We ran HSE06 on substitutional Hg on the In site in Ba2RuInO6 (Fm-3m) (sublattice concentration 1/4) (remark: not the ground state; doubtful: the moment doesn't fit the electron count, so bands are partly filled on this k-mesh) and found that its calculated max. energy gap near EF is 1.793 eV, its calculated gap between the highest occupied and lowest unoccupied levels is 0.000 eV, its total spin moment per cell is 12.25 μ_B and its largest atomic spin magnetic moment is 2.131 μ_B.